* YAl3N4 (#8): DFT (r2SCAN) Y phonon band center 217 1/cm, Al phonon band center 389 1/cm, N phonon band center 555 1/cm
* CaMgPt (Pnma): DFT (r2SCAN) Ca phonon band center 166 1/cm, Mg phonon band center 231 1/cm, Pt phonon band center 77 1/cm
* AlVO3 (#2): r²SCAN+U Al phonon band center 412 1/cm, V phonon band center 297 1/cm, O phonon band center 490 1/cm
* Ca2Rh (#225): DFT (r2SCAN) Ca phonon band center 142 1/cm, Rh phonon band center 89 1/cm